Crystal, Case, Functional, Remark, Result
"RuCp2 adsorbed on fluorinated α-Al2O3(1-102), with 8.2 terminal F and 8.2 bridging F per nm²", "coverage 0.82 per nm², intact", r²SCAN+rVV10, "the clean slab may have lower forms; the surface is metastable, as it has a lower form; a bond of the surface opens", shortest adsorbate–surface Ru–Al distance 2.47 Å; largest Ru-C bond length change upon adsorption 0.067 Å; largest Δd(C-C) on adsorption -0.018 Å
Ru(acac) adsorbed on Al-terminated RuAl(100) precovered with 7.4 Al per nm², "1.61 nm² cell, acac: acetylacetonate", rev-vdW-DF2, the surface itself rearranges, "shortest Ru-Al distance (adsorbate Ru, surface Al) 2.39 Å; shortest C-Al distance (adsorbate C, surface Al) 2.04 Å; shortest O-Al distance (adsorbate O, surface Al) 1.81 Å; length of the longest C-C bond within the adsorbed species 1.52 Å; longest C-O bond length in the adsorbate 1.49 Å; Ru–O bond distance in the adsorbate 2.26 Å"